formula, space group, theory, result
RuOF, P4_12_12, r²SCAN, absorptive part of the interband relative permittivity at 3 eV 6.6; absorptive part of the interband relative permittivity at 5 eV 2.8
FePd4Au3, P4/mmm, r²SCAN, absorptive part of the interband relative permittivity at 3 eV 11; absorptive part of the interband relative permittivity at 5 eV 4.9
rubidium monophosphide, Pnma, r2SCAN+rVV10, absorptive part of the interband relative permittivity at 0.5 eV 7.3; absorptive part of the interband relative permittivity at 0.75 eV 1.8; absorptive part of the interband relative permittivity at 1 eV 0.37; absorptive part of the interband relative permittivity at 1.25 eV 0.21; absorptive part of the interband relative permittivity at 1.5 eV 0.15; absorptive part of the interband relative permittivity at 2 eV 1.5
Ti4Nb4Mo, I4/mmm, r²SCAN, absorptive part of the interband relative permittivity at 0.5 eV 199; absorptive part of the interband relative permittivity at 0.75 eV 90; absorptive part of the interband relative permittivity at 1 eV 47; absorptive part of the interband relative permittivity at 1.25 eV 35; absorptive part of the interband relative permittivity at 1.5 eV 29; absorptive part of the interband relative permittivity at 2 eV 19
CaTa2Al4, I4/mmm, r²SCAN, absorptive part of the interband relative permittivity at 0.5 eV 40; absorptive part of the interband relative permittivity at 0.75 eV 39; absorptive part of the interband relative permittivity at 1 eV 38; absorptive part of the interband relative permittivity at 1.25 eV 27; absorptive part of the interband relative permittivity at 1.5 eV 17; absorptive part of the interband relative permittivity at 2 eV 16
BaAu4Ge3, P4/mmm, r²SCAN, absorptive part of the interband relative permittivity at 0.5 eV 47; absorptive part of the interband relative permittivity at 0.75 eV 29; absorptive part of the interband relative permittivity at 1 eV 25; absorptive part of the interband relative permittivity at 1.25 eV 24; absorptive part of the interband relative permittivity at 1.5 eV 19; absorptive part of the interband relative permittivity at 2 eV 18
Sc3MnRh4, P4/mmm, r²SCAN, absorptive part of the interband relative permittivity at 3 eV 8.8; absorptive part of the interband relative permittivity at 5 eV 13
SrGa2As2, R-3m, r2SCAN+rVV10, absorptive part of the interband relative permittivity at 3 eV 14; absorptive part of the interband relative permittivity at 5 eV 16
ZrRhZn, Cmcm, r²SCAN, absorptive part of the interband relative permittivity at 3 eV 18; absorptive part of the interband relative permittivity at 5 eV 11
Zr2AgIn2, C2/m, r²SCAN, absorptive part of the interband relative permittivity at 3 eV 17; absorptive part of the interband relative permittivity at 5 eV 8.9
Ca5YPd6, Cmmm, r²SCAN, absorptive part of the interband relative permittivity at 3 eV 5.7; absorptive part of the interband relative permittivity at 5 eV 4.4
ErCuPb, P6_3mc, r²SCAN, absorptive part of the interband relative permittivity at 0.5 eV 2.5; absorptive part of the interband relative permittivity at 0.75 eV 3.8; absorptive part of the interband relative permittivity at 1 eV 19; absorptive part of the interband relative permittivity at 1.25 eV 17; absorptive part of the interband relative permittivity at 1.5 eV 16; absorptive part of the interband relative permittivity at 2 eV 35
Ca2Pd4AgAs3, P-4m2, r²SCAN, absorptive part of the interband relative permittivity at 0.5 eV 45; absorptive part of the interband relative permittivity at 0.75 eV 31; absorptive part of the interband relative permittivity at 1 eV 27; absorptive part of the interband relative permittivity at 1.25 eV 19; absorptive part of the interband relative permittivity at 1.5 eV 14; absorptive part of the interband relative permittivity at 2 eV 12
SrMgCuGa2, Imm2, r²SCAN, absorptive part of the interband relative permittivity at 3 eV 12; absorptive part of the interband relative permittivity at 5 eV 4.5
ZrFe2B2, I4/mmm, r²SCAN, absorptive part of the interband relative permittivity at 3 eV 14; absorptive part of the interband relative permittivity at 5 eV 9.2
ThSb2, P4/nmm, r2SCAN+rVV10, absorptive part of the interband relative permittivity at 3 eV 19; absorptive part of the interband relative permittivity at 5 eV 11
LaCuAu11, C2/m, r²SCAN, absorptive part of the interband relative permittivity at 0.5 eV 104; absorptive part of the interband relative permittivity at 0.75 eV 74; absorptive part of the interband relative permittivity at 1 eV 49; absorptive part of the interband relative permittivity at 1.25 eV 31; absorptive part of the interband relative permittivity at 1.5 eV 22; absorptive part of the interband relative permittivity at 2 eV 13
La2AgZn3In4, P-4m2, r²SCAN, absorptive part of the interband relative permittivity at 0.5 eV 47; absorptive part of the interband relative permittivity at 0.75 eV 35; absorptive part of the interband relative permittivity at 1 eV 28; absorptive part of the interband relative permittivity at 1.25 eV 26; absorptive part of the interband relative permittivity at 1.5 eV 24; absorptive part of the interband relative permittivity at 2 eV 21
ScAg2In, P6_3/mmc, r²SCAN, absorptive part of the interband relative permittivity at 0.5 eV 72; absorptive part of the interband relative permittivity at 0.75 eV 33; absorptive part of the interband relative permittivity at 1 eV 23; absorptive part of the interband relative permittivity at 1.25 eV 14; absorptive part of the interband relative permittivity at 1.5 eV 15; absorptive part of the interband relative permittivity at 2 eV 18
Rh2PtSb, Immm, r²SCAN, absorptive part of the interband relative permittivity at 0.5 eV 44; absorptive part of the interband relative permittivity at 0.75 eV 38; absorptive part of the interband relative permittivity at 1 eV 34; absorptive part of the interband relative permittivity at 1.25 eV 39; absorptive part of the interband relative permittivity at 1.5 eV 36; absorptive part of the interband relative permittivity at 2 eV 25
tin ditelluride, I4/mmm, r2SCAN+rVV10, absorptive part of the interband relative permittivity at 3 eV 14; absorptive part of the interband relative permittivity at 5 eV 4.5
Pd3PtIn4, R3, r²SCAN, absorptive part of the interband relative permittivity at 3 eV 12; absorptive part of the interband relative permittivity at 5 eV 6.7
ordered Ag2In0.5Ga0.5, Cmcm, r²SCAN, absorptive part of the interband relative permittivity at 3 eV 8.7; absorptive part of the interband relative permittivity at 5 eV 3.0
Hf4C2BiSb, P-6m2, r²SCAN, absorptive part of the interband relative permittivity at 3 eV 12; absorptive part of the interband relative permittivity at 5 eV 12
Rh3S4, Fd-3m, r²SCAN, absorptive part of the interband relative permittivity at 3 eV 11; absorptive part of the interband relative permittivity at 5 eV 7.6
Tm5Sb3, Pnma, r2SCAN+rVV10, absorptive part of the interband relative permittivity at 0.5 eV 58; absorptive part of the interband relative permittivity at 0.75 eV 33; absorptive part of the interband relative permittivity at 1 eV 21; absorptive part of the interband relative permittivity at 1.25 eV 19; absorptive part of the interband relative permittivity at 1.5 eV 18; absorptive part of the interband relative permittivity at 2 eV 11
In12Sn3Sb, P4/mmm, r²SCAN, absorptive part of the interband relative permittivity at 3 eV 6.9; absorptive part of the interband relative permittivity at 5 eV 1.5
MgZrIn2, I4/mmm, r²SCAN, absorptive part of the interband relative permittivity at 0.5 eV 27; absorptive part of the interband relative permittivity at 0.75 eV 25; absorptive part of the interband relative permittivity at 1 eV 30; absorptive part of the interband relative permittivity at 1.25 eV 27; absorptive part of the interband relative permittivity at 1.5 eV 22; absorptive part of the interband relative permittivity at 2 eV 23
ScTiAl4, F-43m, r²SCAN, absorptive part of the interband relative permittivity at 0.5 eV 48; absorptive part of the interband relative permittivity at 0.75 eV 33; absorptive part of the interband relative permittivity at 1 eV 31; absorptive part of the interband relative permittivity at 1.25 eV 34; absorptive part of the interband relative permittivity at 1.5 eV 34; absorptive part of the interband relative permittivity at 2 eV 32
YPd5Au2, I4/mmm, r²SCAN, absorptive part of the interband relative permittivity at 0.5 eV 39; absorptive part of the interband relative permittivity at 0.75 eV 50; absorptive part of the interband relative permittivity at 1 eV 50; absorptive part of the interband relative permittivity at 1.25 eV 36; absorptive part of the interband relative permittivity at 1.5 eV 26; absorptive part of the interband relative permittivity at 2 eV 21
CaPdGa6, P4/mmm, r²SCAN, absorptive part of the interband relative permittivity at 0.5 eV 58; absorptive part of the interband relative permittivity at 0.75 eV 39; absorptive part of the interband relative permittivity at 1 eV 30; absorptive part of the interband relative permittivity at 1.25 eV 22; absorptive part of the interband relative permittivity at 1.5 eV 22; absorptive part of the interband relative permittivity at 2 eV 24
Sr2Rh3CuSb4, P-4m2, r²SCAN, absorptive part of the interband relative permittivity at 3 eV 6.0; absorptive part of the interband relative permittivity at 5 eV 7.7